Computed values

DFT (r2SCAN) gives a defect pair of an interstitial F atom and a substitutional In dopant in germanium (at the experimental lattice parameters, charge state 0) a Bader charge of Ge (one atom 2.5 Å from the defect's centre) of -0.12 e, a Bader charge of Ge (one atom 2.8 Å from the defect's centre) of 0.45 e, a Bader charge of Ge (mean over 2 atoms 3.0 Å from the defect's centre) of -0.15 e, a Bader charge of Ge (mean over 2 atoms 3.7 Å from the defect's centre) of 0.02 e, a Bader charge of Ge (mean over 2 atoms 3.9 Å from the defect's centre) of 0.00 e and a Bader charge of Ge (one atom 4.0 Å from the defect's centre) of -0.02 e.
DFT (r2SCAN) gives vacancy-assisted Ge migration in dinickel silicide (Pnma) (substitutional on the Ni site, paired with a Ni vacancy, b < a < c setting) a Bader charge of Ge (at the transition state) of -0.10 e, a magnetic moment of Ge (at the transition state) of 0 μB, a relaxation volume (at the transition state) of 6.0 Å³, a shortest Ge-Ni distance (at the transition state) of 2.28 Å and a shortest Ge-Si distance (at the transition state) of 2.31 Å.
DFT (r2SCAN) gives amorphous SiO2 with one OH group to six Si, containing one interstitial Ge atom (total cell charge +1, mean over cells of the lowest-energy site) (remark: the glass is a bond-switching model) a Bader charge of Ge of 0.81 e and a net spin moment of 1 μB.
DFT (r2SCAN) predicts that an Os-for-Si substitution in zinc-blende Si0.5Ge0.5 (F-43m) (chemically ordered alloy, defect charge 0) (remark: metastable, as the same atoms form a lower defect) has a Bader charge of Ge (mean over 4 atoms 2.4 Å from the defect's centre) of -0.10 e and a Bader charge of Si (mean over 12 atoms 3.9 Å from the defect's centre) of 0.33 e.